Relaxed structures from a DFT study of the reaction RuCl2(CO)3* → RuCl2(CO)2* + CO* on Al-terminated RuAl(100) precovered with 5.6 CH3 per nm²

They can include metastable forms and reference structures, such as a clean host or a free molecule. Learned potentials proposed many of the starting structures, and made any amorphous part.

A slab (Al48C6H18Ru36), relaxed in rev-vdW-DF2 with the first 48 atoms held:
108
Lattice="10.7907 0 0 -4.1503 9.9606 0 0 0 27.5" pbc="T T F"
Al 0 0 6
Al 4.15 0.83 6
Al 8.3 1.66 6
Al 1.66 2.49 6
Al 5.81 3.32 6
Al -0.83 4.15 6
Al 3.32 4.98 6
Al 7.471 5.81 6
Al 0.83 6.64 6
Al 4.98 7.471 6
Al -1.66 8.3 6
Al 2.49 9.131 6
Ru 2.075 0.415 7.496
Ru 6.225 1.245 7.496
Ru -0.415 2.075 7.496
Ru 3.735 2.905 7.496
Ru 7.886 3.735 7.496
Ru 1.245 4.565 7.496
Ru 5.395 5.395 7.496
Ru -1.245 6.225 7.496
Ru 2.905 7.056 7.496
Ru 7.055 7.886 7.496
Ru 0.415 8.716 7.496
Ru 4.565 9.546 7.496
Al 0 0 8.993
Al 4.15 0.83 8.993
Al 8.3 1.66 8.993
Al 1.66 2.49 8.993
Al 5.81 3.32 8.993
Al -0.83 4.15 8.993
Al 3.32 4.98 8.993
Al 7.471 5.81 8.993
Al 0.83 6.64 8.993
Al 4.98 7.471 8.993
Al -1.66 8.3 8.993
Al 2.49 9.131 8.993
Ru 2.075 0.415 10.489
Ru 6.225 1.245 10.489
Ru -0.415 2.075 10.489
Ru 3.735 2.905 10.489
Ru 7.886 3.735 10.489
Ru 1.245 4.565 10.489
Ru 5.395 5.395 10.489
Ru -1.245 6.225 10.489
Ru 2.905 7.056 10.489
Ru 7.055 7.886 10.489
Ru 0.415 8.716 10.489
Ru 4.565 9.546 10.489
Al 0 0.022 12.006
Al 4.159 0.825 11.965
Al 8.326 1.65 12.016
Al 1.64 2.486 11.999
Al 5.821 3.333 11.989
Al -0.851 4.12 12.008
Al 3.305 4.979 11.96
Al 7.474 5.798 11.977
Al 0.834 6.631 11.96
Al 4.979 7.481 11.985
Al -1.673 8.301 11.971
Al 2.507 9.158 11.975
Ru 2.059 0.441 13.511
Ru 6.248 1.307 13.531
Ru 3.741 2.904 13.48
Ru 1.201 4.522 13.516
Ru 5.386 5.402 13.493
Ru -1.234 6.202 13.498
Ru 2.921 7.074 13.484
Ru 7.011 7.902 13.525
Ru 0.419 8.708 13.5
Ru -0.412 2.075 13.62
Ru 7.88 3.68 13.568
Ru 4.622 9.545 13.558
Al 4.156 0.839 14.746
Al 3.293 4.975 14.72
Al 7.465 5.802 14.739
Al -1.681 8.294 14.741
Al 2.514 9.164 14.743
Al 0.857 6.617 14.754
Al 0.053 0.003 15.114
Al 8.31 1.611 15.129
Al 1.692 2.51 15.088
Al 5.776 3.373 15.091
Al -0.866 4.149 15.108
Al 4.952 7.444 15.082
C 8.072 1.326 17.096
C 1.998 2.685 17.06
C 5.614 3.537 17.076
C -0.912 4.482 17.084
C 4.708 7.236 17.061
C -3.669 9.711 17.061
H -2.571 9.727 17.19
H 7.064 0.916 17.29
H 2.336 3.706 17.315
H 3.869 6.546 17.269
H 2.784 1.997 17.418
H 4.795 4.219 17.357
H -1.838 5.01 17.375
H -0.068 5.122 17.398
H 6.762 8.739 17.429
H 8.799 0.6 17.486
H 6.536 3.941 17.527
H 5.414 2.574 17.573
H 5.591 6.819 17.573
H 4.463 8.191 17.555
H 0.085 0.525 17.733
H 8.158 2.241 17.701
H 1.097 2.49 17.659
H -0.86 3.565 17.69
